Relaxed structures from a DFT study of these cases:
- an O vacancy with added F near the interface of monoclinic HfO2(001) on amorphous SiO2
- an O vacancy near the interface of monoclinic HfO2(001) on amorphous SiO2

They can include metastable forms and reference structures, such as a clean host or a free molecule. Learned potentials proposed many of the starting structures, and made any amorphous part.

A periodic cell (FHf50O177Si39, charge +3), relaxed in r2SCAN:
267
Lattice="11.4649 0 0 0.1224 11.5557 0 0 0 26.6217" pbc="T T T"
O 0.543 4.088 0.042
O 10.511 1.827 0.089
O 2.882 8.65 0.105
O 7.947 8.831 0.106
O 3.477 11.329 0.085
O 1.171 6.75 0.181
O 6.152 4.141 0.266
O 2.798 2.289 0.522
O 9.657 5.281 0.531
O 0.581 9.322 0.484
O 7.45 0.274 0.618
Hf 5.654 11.397 0.709
O 5.415 6.973 0.79
Hf 3.492 6.785 1.034
Hf 9.994 9.004 0.978
Hf 0.792 2.233 1.206
Hf 7.769 4.489 1.215
Hf 9.16 0.781 1.393
Hf 4.716 3.184 1.396
Hf 0.13 5.569 1.576
Hf 2.414 10.11 1.551
Hf 6.826 7.967 1.658
O 1.199 0.313 1.769
O 8.303 2.675 1.77
O 3.614 4.879 1.753
O 5.871 9.713 1.882
O 10.653 7.353 1.996
O 5.486 1.435 2.363
O 7.759 6.154 2.439
O 10.145 10.68 2.398
O 0.925 3.771 2.539
O 3.305 8.361 2.575
O 10.815 1.744 2.723
O 8.615 8.66 2.709
O 6.306 4.015 2.797
O 1.724 6.285 2.777
O 3.887 10.967 2.757
O 3.568 2.85 3.243
O 10.345 5.115 3.223
O 8.156 0.557 3.271
O 1.262 9.737 3.271
O 5.911 7.579 3.489
Hf 0.224 0.003 3.651
Hf 7.151 2.287 3.678
Hf 2.631 4.613 3.696
Hf 9.508 6.971 3.702
Hf 4.86 9.347 3.746
Hf 3.987 1.044 4.035
Hf 10.874 3.347 4.146
Hf 1.786 7.932 4.132
Hf 8.682 10.301 4.089
Hf 6.332 5.678 4.157
O 1.952 0.786 4.402
O 8.867 3.034 4.488
O 4.333 5.396 4.462
O 6.672 10.034 4.454
O 11.244 7.561 4.555
O 5.883 1.314 5.037
O 10.566 10.546 5.048
O 1.325 3.628 5.1
O 8.234 5.928 5.094
O 3.667 8.247 5.159
O 11.161 1.467 5.328
O 4.388 10.724 5.343
O 6.613 3.782 5.369
O 2.071 6.073 5.4
O 8.963 8.39 5.358
O 3.611 2.034 5.915
O 10.512 4.387 5.945
O 1.385 8.966 5.933
O 8.299 11.312 5.921
O 5.971 6.59 6.042
Hf 1.607 1.739 6.277
Hf 8.496 4.063 6.328
Hf 10.864 8.633 6.327
Hf 6.301 10.971 6.29
Hf 3.944 6.358 6.363
Hf 9.922 0.422 6.707
Hf 5.336 2.753 6.709
Hf 3.135 9.653 6.741
Hf 0.787 5.055 6.774
Hf 7.71 7.356 6.761
O 2.145 11.437 7.029
O 9.005 2.252 7.149
O 4.379 4.532 7.13
O 6.737 9.138 7.099
O 11.333 6.857 7.217
O 6.24 1.054 7.669
O 1.668 3.354 7.713
O 8.583 5.668 7.74
O 10.904 10.284 7.652
O 4.028 7.953 7.769
O 0.115 1.299 7.944
O 4.801 10.53 7.93
O 7.032 3.634 7.974
O 2.459 5.918 8.035
O 9.371 8.212 8.015
O 8.844 0.086 8.528
O 2.049 9.306 8.54
O 4.314 2.443 8.552
O 11.143 4.692 8.617
O 6.676 7.055 8.667
Hf 7.931 1.881 8.899
Hf 5.687 8.821 8.935
Hf 1.121 11.125 8.857
Hf 3.334 4.206 8.964
Hf 10.259 6.535 9.02
Hf 4.738 0.604 9.281
Hf 9.399 9.831 9.345
Hf 0.174 2.882 9.368
Hf 7.074 5.221 9.381
Hf 2.53 7.534 9.44
O 2.741 0.287 9.636
O 7.424 9.545 9.737
O 9.641 2.413 9.943
O 5.097 4.919 9.85
O 0.554 7.081 9.903
O 11.306 10.091 10.207
O 6.639 0.841 10.28
O 2.028 3.17 10.302
O 8.953 5.435 10.347
O 4.454 7.742 10.403
O 0.491 0.969 10.533
O 7.307 3.34 10.517
O 5.165 10.235 10.516
O 2.849 5.592 10.646
O 9.706 7.917 10.718
O 4.365 1.616 11.082
O 2.134 8.774 11.153
O 9.011 10.987 11.167
O 11.26 3.871 11.269
Hf 2.346 1.21 11.508
Hf 9.216 3.801 11.472
O 6.743 6.119 11.531
Hf 4.742 5.915 11.647
Hf 7.075 10.479 11.6
Hf 0.134 8.177 11.702
Hf 6.175 2.194 11.801
Hf 10.847 11.382 11.797
Hf 3.91 9.43 11.914
Hf 1.6 4.569 12.028
O 3.028 11.104 12.289
Hf 8.422 7.054 12.391
O 7.539 8.783 12.381
O 5.089 3.844 12.539
O 1.501 6.847 12.586
O 11.045 9.743 12.73
O 2.591 2.877 12.825
O 7.224 0.629 12.946
O 7.894 2.941 12.947
O 4.051 7.671 13.014
O 0.705 0.628 13.126
O 9.364 4.976 13.082
O 5.464 10.504 13.086
O 10.508 7.078 13.179
F 9.702 1.249 13.302
O 3.313 5.36 13.283
O 4.835 1.589 13.616
Si 4.033 3.089 13.57
O 0.5 4.811 13.647
Si 2.762 6.857 13.63
Si 8.196 1.615 13.802
Si 10.599 5.599 13.959
Si 5.051 0.033 14.269
O 1.626 9.827 14.271
O 8.068 6.957 14.355
Si 0.861 11.293 14.484
O 3.84 3.472 15.078
O 2.321 7.405 15.08
O 3.918 11.028 15.061
O 10.819 11.019 15.062
O 6.14 0.223 15.434
O 8.117 1.734 15.389
O 10.412 5.388 15.544
O 8.975 9.126 15.522
Si 1.625 8.804 15.552
O 1.549 0.443 15.708
Si 8.221 7.697 15.781
O 11.537 8.639 15.947
Si 10.364 9.774 16.015
Si 6.8 1.379 16.349
Si 2.92 11.14 16.319
O 6.759 7.907 16.4
O 5.902 2.72 16.494
Si 4.523 3.59 16.531
O 2.447 9.62 16.697
O 4.735 5.168 16.759
O 9.023 6.908 16.968
Si 10.25 5.863 17.093
O 3.462 0.36 17.55
O 10.209 10.325 17.505
O 3.44 3.012 17.564
O 0.143 6.589 17.578
O 4.556 7.719 17.633
O 7.139 0.791 17.798
Si 6.058 8.336 17.782
Si 4.186 6.162 17.926
O 6.263 9.925 17.883
O 2.608 5.999 18.108
O 10.001 4.698 18.224
Si 3.059 1.692 18.403
O 1.486 1.627 18.716
Si 1.201 6.377 18.78
Si 6.989 11.059 18.783
Si 10.035 10.568 19.085
O 6.648 7.709 19.169
O 4.974 5.677 19.251
O 8.438 10.644 19.389
O 10.695 0.363 19.473
O 1.355 7.729 19.631
O 3.982 1.727 19.709
Si 10.709 4.386 19.689
O 0.654 5.185 19.72
Si 0.349 1.454 19.864
O 10.739 9.359 19.906
O 11.005 2.835 19.968
Si 6.142 6.451 20.05
O 5.92 11.342 19.955
O 7.388 5.481 20.327
Si 0.725 8.923 20.489
O 1.795 10.152 20.467
Si 4.796 0.784 20.731
O 9.804 4.875 20.942
O 1.133 1.018 21.238
O 5.47 6.842 21.488
O 3.639 0.021 21.603
O 5.814 1.716 21.559
Si 8.333 5.023 21.553
Si 2.16 11.261 21.606
O 5.206 4.211 21.994
O 0.538 8.477 22.044
O 7.746 3.603 22.135
Si 6.246 3.022 22.371
Si 5.032 5.72 22.564
O 8.3 6.178 22.723
O 1.678 10.625 23.045
O 3.547 5.867 23.134
Si 0.741 9.324 23.398
O 6.086 2.54 23.927
O 5.984 5.831 23.875
Si 7.384 6.588 24.003
O 10.77 9.759 23.996
O 10.154 0.676 24.318
O 1.694 4.704 24.35
O 7.109 8.157 24.268
O 11.251 2.973 24.401
O 8.274 10.414 24.494
O 3.57 1.451 24.599
Si 3.202 5.186 24.56
O 1.364 8.396 24.573
O 10.688 5.486 24.749
Si 9.806 10.754 24.788
Si 4.835 2.468 24.909
O 4.12 3.912 24.982
Si 0.322 4.353 25.048
Si 11.111 1.598 25.185
Si 7.28 9.405 25.287
O 8.117 6.018 25.351
O 1.148 1.069 25.667
O 5.962 10.209 25.74
O 3.379 6.219 25.76
Si 9.673 6.194 25.775
Si 2.777 1.098 25.969
O 10.134 7.704 26.011
Si 1.396 8.238 26.164
O 5.243 1.849 26.384
O 9.938 10.768 26.427

A periodic cell (FHf50O177Si39, net moment 1 μB), relaxed in r2SCAN:
267
Lattice="11.4649 0 0 0.1224 11.5557 0 0 0 26.6217" pbc="T T T"
O 0.524 4.081 0.042
O 10.489 1.834 0.089
O 2.878 8.647 0.084
O 7.936 8.847 0.104
O 3.447 11.322 0.08
O 1.175 6.731 0.201
O 6.144 4.167 0.281
O 2.773 2.298 0.499
O 9.645 5.298 0.525
O 0.585 9.312 0.508
O 7.448 0.259 0.611
O 5.462 7.019 0.742
Hf 5.673 11.41 0.687
Hf 3.552 6.787 0.942
Hf 9.993 9.021 0.97
Hf 0.776 2.236 1.21
Hf 7.752 4.499 1.221
Hf 9.12 0.791 1.391
Hf 4.724 3.199 1.373
Hf 2.409 10.102 1.544
Hf 0.135 5.585 1.577
O 3.61 4.906 1.739
Hf 6.827 7.993 1.67
O 1.19 0.316 1.763
O 8.308 2.696 1.791
O 5.863 9.734 1.884
O 10.635 7.358 1.991
O 5.476 1.454 2.35
O 7.751 6.171 2.445
O 10.134 10.695 2.392
O 0.918 3.775 2.533
O 3.297 8.359 2.561
O 10.815 1.752 2.729
O 8.619 8.676 2.714
O 6.295 4.03 2.801
O 1.679 6.278 2.819
O 3.867 10.974 2.761
O 3.55 2.862 3.217
O 10.335 5.123 3.224
O 8.144 0.566 3.273
O 1.257 9.744 3.27
O 5.894 7.588 3.487
Hf 0.22 0.011 3.646
Hf 7.15 2.306 3.671
Hf 2.628 4.627 3.691
Hf 9.504 6.979 3.702
Hf 4.846 9.359 3.741
Hf 3.982 1.063 4.014
Hf 10.87 3.36 4.144
Hf 1.784 7.938 4.126
Hf 8.677 10.312 4.09
Hf 6.325 5.694 4.158
O 1.945 0.797 4.391
O 6.666 10.038 4.449
O 8.867 3.039 4.494
O 4.328 5.398 4.466
O 11.237 7.571 4.553
O 5.874 1.324 5.017
O 10.561 10.557 5.041
O 1.322 3.643 5.092
O 8.228 5.939 5.093
O 3.664 8.254 5.155
O 11.162 1.478 5.329
O 4.383 10.733 5.338
O 6.612 3.791 5.356
O 2.074 6.085 5.416
O 8.961 8.398 5.362
O 3.602 2.057 5.884
O 10.512 4.4 5.942
O 1.381 8.973 5.922
O 8.295 11.317 5.919
O 5.968 6.597 6.041
Hf 1.605 1.744 6.274
Hf 8.492 4.069 6.326
Hf 10.864 8.638 6.33
Hf 6.293 10.972 6.288
Hf 3.94 6.362 6.377
Hf 9.918 0.431 6.71
Hf 5.329 2.758 6.694
Hf 3.132 9.652 6.742
Hf 0.787 5.063 6.781
Hf 7.707 7.36 6.77
O 2.148 11.444 7.018
O 9.012 2.267 7.141
O 4.382 4.544 7.135
O 6.733 9.138 7.092
O 11.335 6.867 7.22
O 6.231 1.066 7.636
O 10.907 10.288 7.64
O 1.665 3.358 7.704
O 8.588 5.67 7.733
O 4.029 7.956 7.769
O 0.121 1.3 7.942
O 7.014 3.644 7.948
O 4.804 10.529 7.921
O 9.369 8.218 8.02
O 2.462 5.916 8.051
O 8.861 0.101 8.519
O 4.287 2.437 8.507
O 2.043 9.301 8.52
O 11.143 4.699 8.611
O 6.681 7.051 8.67
Hf 7.934 1.908 8.908
Hf 1.122 11.12 8.853
Hf 3.334 4.205 8.977
Hf 10.256 6.544 9.031
Hf 5.697 8.825 8.951
Hf 4.746 0.615 9.268
Hf 0.172 2.889 9.373
Hf 7.076 5.201 9.385
Hf 9.383 9.849 9.355
Hf 2.541 7.551 9.463
O 2.747 0.265 9.62
O 7.419 9.565 9.72
O 9.662 2.4 9.949
O 5.1 4.9 9.862
O 0.562 7.076 9.906
O 6.676 0.814 10.194
O 11.305 10.098 10.196
O 2.016 3.18 10.295
O 8.951 5.437 10.327
O 4.469 7.737 10.403
O 0.507 0.965 10.531
O 7.333 3.324 10.488
O 5.143 10.25 10.511
O 2.859 5.585 10.668
O 9.721 7.915 10.72
O 4.34 1.674 11.014
O 2.144 8.786 11.139
O 9.024 11.015 11.159
O 11.252 3.891 11.254
Hf 2.379 1.194 11.486
Hf 9.197 3.802 11.464
O 6.741 6.12 11.546
Hf 7.039 10.575 11.597
Hf 4.748 5.87 11.669
Hf 0.158 8.158 11.708
Hf 6.191 2.067 11.83
Hf 10.858 11.378 11.787
Hf 3.91 9.43 11.916
Hf 1.578 4.564 12.058
O 3.05 11.114 12.311
Hf 8.393 7.117 12.396
O 7.521 8.816 12.356
O 5.095 3.806 12.572
O 1.489 6.809 12.6
O 11.062 9.737 12.724
O 2.58 2.854 12.824
O 7.912 2.908 12.935
O 4.038 7.651 13.01
O 0.708 0.617 13.137
O 7.334 0.556 13.06
O 9.339 4.969 13.074
O 10.507 7.068 13.189
O 5.463 10.411 13.16
O 3.308 5.339 13.318
F 9.781 1.311 13.361
O 4.803 1.517 13.601
Si 4.032 3.035 13.552
Si 2.748 6.84 13.618
O 0.455 4.736 13.664
Si 8.255 1.622 13.832
Si 10.581 5.574 13.94
O 1.627 9.815 14.288
Si 5.168 11.54 14.277
O 8.084 6.96 14.376
Si 0.859 11.28 14.478
O 3.822 3.383 15.076
O 2.32 7.393 15.085
O 3.932 10.989 15.118
O 10.821 11.007 15.078
O 8.125 1.773 15.425
O 6.121 0.243 15.457
O 10.384 5.374 15.543
Si 1.615 8.783 15.553
O 8.957 9.143 15.582
O 1.544 0.422 15.72
Si 8.229 7.689 15.786
O 11.526 8.62 15.955
Si 10.366 9.769 16.03
Si 6.799 1.394 16.346
Si 2.902 11.111 16.335
O 6.763 7.867 16.42
O 5.9 2.733 16.532
Si 4.499 3.565 16.514
O 4.676 5.155 16.716
O 2.418 9.595 16.722
O 9.038 6.919 16.994
Si 10.25 5.856 17.079
O 10.256 10.331 17.528
O 3.424 0.329 17.586
O 3.428 2.996 17.571
O 0.162 6.556 17.566
O 4.555 7.705 17.644
O 7.135 0.793 17.802
Si 6.06 8.32 17.784
Si 4.186 6.143 17.909
O 6.266 9.91 17.88
O 10.002 4.698 18.233
O 2.618 5.988 18.159
Si 3.042 1.678 18.409
O 1.468 1.635 18.732
Si 1.196 6.376 18.787
Si 6.983 11.055 18.769
Si 10.036 10.57 19.097
O 5.017 5.63 19.198
O 6.642 7.703 19.181
O 8.433 10.64 19.381
O 10.677 0.371 19.513
O 1.332 7.739 19.623
O 3.965 1.721 19.718
Si 10.702 4.391 19.699
O 0.643 5.195 19.742
Si 0.343 1.455 19.888
O 10.727 9.367 19.94
O 5.906 11.327 19.94
O 11.005 2.841 19.99
Si 6.143 6.424 20.035
O 7.392 5.463 20.325
Si 0.718 8.925 20.505
O 1.789 10.154 20.473
Si 4.796 0.776 20.724
O 9.797 4.872 20.954
O 1.14 1.017 21.253
O 5.835 1.707 21.527
O 5.438 6.812 21.453
O 3.644 0.011 21.604
Si 8.326 5.022 21.568
Si 2.163 11.254 21.622
O 5.213 4.19 21.972
O 0.554 8.467 22.055
O 7.744 3.599 22.15
Si 6.243 3.004 22.374
Si 5.019 5.697 22.549
O 8.288 6.196 22.708
O 3.528 5.827 23.092
O 1.686 10.608 23.051
Si 0.728 9.318 23.418
O 5.985 5.83 23.842
O 6.06 2.492 23.908
O 10.748 9.784 23.949
Si 7.375 6.604 24.003
O 10.129 0.687 24.314
O 7.095 8.167 24.26
O 11.237 2.976 24.402
O 1.69 4.697 24.354
O 8.261 10.417 24.493
O 3.529 1.43 24.576
Si 3.204 5.182 24.553
O 1.325 8.388 24.595
O 10.683 5.489 24.746
Si 9.794 10.758 24.795
Si 4.8 2.436 24.898
O 4.12 3.89 24.926
Si 0.317 4.355 25.054
Si 11.09 1.601 25.191
O 8.122 6.024 25.328
Si 7.258 9.418 25.295
O 1.123 1.056 25.654
O 3.449 6.232 25.698
O 5.926 10.202 25.718
Si 9.674 6.212 25.776
Si 2.756 1.09 25.966
O 10.132 7.721 25.997
Si 1.378 8.214 26.193
O 5.209 1.832 26.365
O 9.968 10.765 26.413

A periodic cell (FHf50O177Si39, charge -1), relaxed in r2SCAN:
267
Lattice="11.4649 0 0 0.1224 11.5557 0 0 0 26.6217" pbc="T T T"
O 10.508 1.848 0.123
O 0.541 4.094 0.068
O 2.899 8.65 0.116
O 7.953 8.83 0.114
O 3.471 11.336 0.087
O 1.179 6.745 0.208
O 6.215 4.169 0.31
O 2.81 2.314 0.517
O 9.66 5.324 0.514
O 0.609 9.332 0.536
O 7.476 0.256 0.664
Hf 5.699 11.413 0.72
O 5.466 7.017 0.806
Hf 3.551 6.791 1.007
Hf 10.016 9.033 0.997
Hf 0.807 2.254 1.236
Hf 7.808 4.502 1.27
Hf 9.152 0.799 1.436
Hf 4.78 3.202 1.39
Hf 0.162 5.602 1.598
Hf 2.447 10.123 1.568
Hf 6.854 7.989 1.7
O 1.224 0.334 1.773
O 8.357 2.702 1.836
O 3.658 4.893 1.751
O 5.899 9.734 1.9
O 10.655 7.367 2.003
O 5.524 1.464 2.369
O 10.171 10.707 2.414
O 0.957 3.797 2.548
O 7.795 6.18 2.482
O 3.342 8.386 2.588
O 10.854 1.774 2.747
O 8.65 8.695 2.735
O 6.341 4.037 2.839
O 1.751 6.303 2.789
O 3.92 10.998 2.764
O 3.606 2.876 3.237
O 10.374 5.14 3.249
O 8.207 0.591 3.337
O 1.3 9.768 3.282
O 5.957 7.61 3.536
Hf 0.256 0.033 3.666
Hf 7.203 2.33 3.73
Hf 2.679 4.638 3.697
Hf 9.535 6.998 3.735
Hf 4.897 9.38 3.769
Hf 4.037 1.079 4.048
Hf 1.834 7.961 4.142
Hf 8.709 10.318 4.132
Hf 10.906 3.376 4.179
Hf 6.379 5.698 4.205
O 1.993 0.827 4.388
O 8.911 3.072 4.534
O 4.374 5.426 4.467
O 6.702 10.087 4.46
O 11.283 7.588 4.551
O 5.937 1.334 5.059
O 1.368 3.672 5.089
O 8.284 5.952 5.136
O 10.604 10.579 5.05
O 3.713 8.277 5.172
O 11.2 1.49 5.32
O 4.42 10.76 5.349
O 6.665 3.804 5.408
O 2.122 6.122 5.394
O 9.001 8.415 5.374
O 3.663 2.069 5.91
O 1.425 9.007 5.914
O 10.565 4.38 6.008
O 8.344 11.252 6.016
O 6.013 6.587 6.077
Hf 1.657 1.783 6.264
Hf 10.905 8.678 6.334
Hf 6.324 10.991 6.341
Hf 8.542 4.058 6.423
Hf 3.986 6.381 6.388
Hf 9.965 0.454 6.736
Hf 5.407 2.751 6.769
Hf 0.837 5.142 6.78
Hf 7.751 7.368 6.806
Hf 3.172 9.683 6.756
O 2.196 11.482 7.013
O 8.981 2.208 7.134
O 4.412 4.546 7.122
O 6.724 9.12 7.074
O 11.38 6.931 7.22
O 10.959 10.3 7.642
O 6.26 1.044 7.699
O 1.707 3.41 7.683
O 8.651 5.694 7.78
O 4.064 7.982 7.776
O 0.164 1.362 7.882
O 4.825 10.542 7.944
O 7.054 3.635 8.009
O 2.508 5.971 8.021
O 9.399 8.236 8.033
O 2.069 9.343 8.511
O 4.328 2.455 8.562
O 11.313 4.863 8.64
O 9.088 0.198 8.683
O 6.738 7.071 8.702
Hf 1.162 11.175 8.84
Hf 3.389 4.251 8.964
Hf 5.711 8.825 8.952
Hf 8.159 1.967 9.084
Hf 10.306 6.603 9.082
Hf 4.81 0.629 9.319
Hf 0.233 2.987 9.274
Hf 7.185 5.205 9.421
Hf 9.439 9.831 9.395
Hf 2.549 7.596 9.473
O 7.429 9.657 9.638
O 2.785 0.271 9.661
O 5.137 4.946 9.833
O 0.58 7.218 9.956
O 11.34 10.247 10.218
O 6.688 0.858 10.321
O 2.085 3.232 10.277
O 0.527 1.118 10.379
O 4.482 7.754 10.413
O 8.995 5.621 10.451
O 5.172 10.244 10.524
O 7.303 3.403 10.591
O 2.861 5.643 10.606
O 9.792 8.049 10.75
O 9.343 1.741 11.02
O 4.402 1.631 11.107
O 2.178 8.89 11.121
O 11.283 3.851 11.176
O 9.04 10.695 11.263
Hf 2.35 1.21 11.497
Hf 9.266 3.729 11.45
O 6.745 6.074 11.538
Hf 10.59 0.214 11.59
Hf 4.767 5.927 11.617
Hf 7.101 10.454 11.605
Hf 6.244 2.187 11.847
Hf 0.208 8.367 11.777
Hf 3.918 9.478 11.947
Hf 1.603 4.597 11.98
O 7.392 8.662 12.242
Hf 8.451 7.022 12.31
O 3.072 11.165 12.372
O 1.506 6.883 12.535
O 5.097 3.826 12.554
O 2.579 2.883 12.802
O 11.176 10.082 12.752
O 0.647 0.663 12.918
O 7.287 0.631 13.001
O 9.398 5.027 13.028
O 4.042 7.694 13.024
O 7.848 3.002 13.079
O 5.531 10.506 13.088
O 3.314 5.359 13.217
O 10.537 7.17 13.193
Si 4.021 3.068 13.538
F 9.728 1.285 13.639
O 0.486 4.798 13.585
Si 2.748 6.846 13.572
O 4.801 1.564 13.659
Si 8.19 1.662 13.888
Si 10.628 5.645 13.897
Si 0.64 10.942 14.031
O 1.588 9.48 14.061
O 8.03 6.918 14.297
Si 5.14 11.552 14.258
O 3.807 3.483 15.047
O 3.933 10.814 14.99
O 10.766 10.819 15.038
O 2.313 7.223 15.091
O 1.436 0.183 15.234
O 6.037 0.215 15.491
O 7.999 1.774 15.485
O 10.476 5.443 15.508
Si 1.555 8.621 15.452
O 8.896 9.013 15.648
Si 8.117 7.581 15.74
O 11.472 8.44 15.863
Si 10.343 9.62 16.005
Si 2.738 11.032 16.041
Si 6.694 1.37 16.391
O 6.643 7.824 16.353
Si 4.4 3.564 16.529
O 5.763 2.682 16.612
O 2.306 9.537 16.564
O 4.624 5.136 16.802
O 8.832 6.711 16.943
Si 10.16 5.806 17.049
O 3.181 0.352 17.27
O 3.258 2.998 17.517
O 10.306 10.152 17.527
O 4.436 7.706 17.606
O 11.391 6.631 17.71
Si 5.954 8.292 17.718
O 7.052 0.755 17.839
O 6.173 9.88 17.846
Si 4.038 6.161 17.911
O 2.451 6.012 18.046
O 9.975 4.56 18.124
Si 2.897 1.603 18.241
O 1.349 1.573 18.672
Si 1.072 6.342 18.799
Si 6.933 10.98 18.756
O 6.532 7.672 19.12
Si 10.004 10.45 19.066
O 4.776 5.712 19.283
O 8.393 10.517 19.304
O 10.598 0.279 19.481
O 3.905 1.504 19.486
Si 10.625 4.299 19.616
O 0.583 5.08 19.686
O 1.288 7.636 19.726
Si 0.249 1.38 19.843
O 10.893 2.755 19.971
Si 6.011 6.44 20.024
O 10.678 9.289 19.983
O 5.912 11.241 19.987
O 7.245 5.439 20.26
Si 0.672 8.861 20.549
O 1.745 10.09 20.474
Si 4.731 0.727 20.623
O 9.684 4.846 20.817
O 1.068 0.965 21.202
O 5.685 1.788 21.371
Si 8.23 5.008 21.469
O 5.414 6.861 21.483
O 3.587 0.013 21.554
Si 2.114 11.226 21.587
O 5.147 4.239 21.993
O 7.662 3.585 22.064
O 0.522 8.445 22.109
Si 6.154 3.007 22.299
Si 5.003 5.745 22.584
O 8.246 6.189 22.608
O 1.67 10.61 23.04
O 3.527 5.887 23.163
Si 0.725 9.324 23.448
O 6.018 2.423 23.814
O 6.003 5.862 23.85
Si 7.409 6.621 23.951
O 10.753 9.797 23.986
O 7.14 8.186 24.239
O 10.143 0.703 24.344
O 11.222 2.999 24.434
O 1.751 4.622 24.392
O 8.273 10.44 24.524
O 3.526 1.449 24.59
Si 3.241 5.177 24.603
O 1.352 8.419 24.624
O 10.769 5.536 24.758
Si 9.804 10.776 24.83
Si 4.823 2.425 24.886
O 4.203 3.907 24.931
Si 0.352 4.362 25.08
Si 11.098 1.621 25.224
O 8.2 6.038 25.239
Si 7.279 9.416 25.311
O 1.139 1.087 25.676
O 5.95 10.198 25.743
O 3.458 6.209 25.765
Si 9.72 6.241 25.764
Si 2.773 1.108 25.987
O 10.163 7.751 26.007
Si 1.397 8.233 26.222
O 5.256 1.837 26.353
O 9.983 10.78 26.443
